DFT-r2SCAN predicts that Cr₂Be₃Si (space group P4₃32) has a K_0 of 131 GPa.
DFT-r2SCAN predicts that Co4Ga3Al (space group I4/mmm) has a net magnetization of 0.00 μ_B/atom.
DFT-r2SCAN gives Th₂CuGa₂Si₃ (space group P3m1) a ρ_calc of 7.59 g/cm3, a decomposition energy ΔE_d (compound minus competing phases) of 124 meV/atom, a cohesion energy of 4.90 eV atom⁻¹ and a N(E_F) of 0.35 per eV per atom.
DFT-r2SCAN gives Be₂Sn₃Se₃S₃Cl₄ (space group P1̄) a ρ_calc of 3.13 g/cm3, a decomposition energy ΔE_d (compound minus competing phases) of 25 meV/atom and a cohesion energy of 3.49 eV atom⁻¹.
DFT-r2SCAN predicts that Ag4Zn2Br7Cl (space group P-43m) has a net magnetization of 0.00 μ_B/atom.
G₀W₀@r2SCAN gives Al₂SbAs (space group I4̄2d) (start: r²SCAN) a minimum direct G0W0 band gap (r2SCAN starting point) of 2.10 eV and a minimum direct gap minus fundamental gap from G0W0 on top of r2SCAN of 0.00 eV.
DFT-PBEsol predicts that Mo₄RuOsSi₂ (space group P4mm) has a ρ_calc of 10.66 g/cm3, a decomposition energy ΔE_d (compound minus competing phases) of 249 meV/atom and a N(E_F) of 0.64 per eV per atom.
DFT-r2SCAN gives Sc₃Se₄ (space group I4/mmm) a cell volume per atom of 22.5 Å^3/atom.
DFT-r2SCAN gives the (110) surface of NaTi4S8 (space group F-43m) a surface formation energy of 0.33 J/m2.
DFT-r2SCAN predicts that Ta₃Co₃GaSn₂ (space group Imm2) has a ΔH_f of -0.19 eV atom⁻¹.
DFT-r2SCAN predicts that the (711) surface of ZrPt5Al (space group C2/m) has an E_vac − E_F of 5.01 eV.
r2SCAN+rVV10 gives CdPdF₆ (space group R3̄) a net magnetization of 0.00 μ_B/atom.
DFT-r2SCAN predicts that TiV2O7 (space group Pa-3) has a net magnetization of 0.00 μ_B/atom.
DFT-r2SCAN predicts that the Hᵢ defect in Ni₂ZnGa (space group Fm3̄m) (remark: in a cell of 16 atoms) has a single-atom hydrogen binding energy in the host of -0.81 eV and a partial atomic volume of a single added H atom of 4.0 Å^3.
DFT-r2SCAN gives LaCo₇Hg₂ (space group R3m) a ΔH_f of 0.15 eV atom⁻¹.
DFT-r2SCAN gives CoNi(0001) surface (space group R3̄m) an E_vac − E_F of 4.77 eV.